interstitial hydrogen in amorphous indium gallium zinc oxide (In:Ga:Zn = 3:1:2), 168-atom model no. 7; HSE06 + transition-state theory with r²SCAN prefactors (remark: a learned potential made the glass; the activation energy is too high, to judge by measurements); log₁₀ Dq (cm² s⁻¹), q = +1, at 100 °C: -18.3; log₁₀ Dq (cm² s⁻¹), q = +1, at 200 °C: -14.6; log₁₀ Dq (cm² s⁻¹), q = +1, at 300 °C: -12.2; log₁₀ Dq (cm² s⁻¹), q = +1, at 400 °C: -10.4
O-site vacancy in the amorphous phase of In₂O₃, mean over samples; HISS + transition-state theory with r²SCAN prefactors (remark: a learned potential made the glass; not checked against measurements; some of HISS's saddles weren't converged); log₁₀ Dq (cm² s⁻¹), q = +2, at 100 °C: -19.5; log₁₀ Dq (cm² s⁻¹), q = +2, at 200 °C: -15.5; log₁₀ Dq (cm² s⁻¹), q = +2, at 300 °C: -13.0; log₁₀ Dq (cm² s⁻¹), q = +2, at 400 °C: -11.1